Calculated properties

- zinc blende AlN co-doped with 16.7% B and 16.7% Lu on the cation sites, cell and ions relaxed to zero stress, single Al32B8Lu8N48 SQS cell: r²SCAN+rVV10 ECN(Al) 3.9, mean bond distance of Al to its bonded neighbours 1.897 Å, ECN(Lu) 4.1, mean bond distance of Lu to its bonded neighbours 2.175 Å, ECN(B) 3.2, mean bond distance of B to its bonded neighbours 1.540 Å
- antipolar orthorhombic Pbca ZrO2 with an aluminum cation fraction of 12.5% and a compensating oxygen-vacancy concentration of 3.12% of O sites, 0% biaxial strain relative to the polar phase's (001) plane, lowest-energy orientation for this phase, one Zr28Al4O62 SQS cell: r²SCAN+rVV10 ECN(Al) 5.0, mean bond distance of Al to its bonded neighbours 1.900 Å, ECN(Zr) 6.6, mean bond distance of Zr to its bonded neighbours 2.141 Å, ECN(O) 3.2, mean bond distance of O to its bonded neighbours 2.102 Å
- layered hexagonal (held flat) AlN with Ca on 4.17% of the cation sites and Ge on 4.17% of the cation sites, stress-free, one quasi-random Al44Ca2Ge2N48 cell: r²SCAN+rVV10 ECN(Al) 4.6, mean bond distance of Al to its bonded neighbours 1.950 Å, ECN(Ca) 5.0, mean bond distance of Ca to its bonded neighbours 2.198 Å, ECN(Ge) 4.7, mean bond distance of Ge to its bonded neighbours 1.942 Å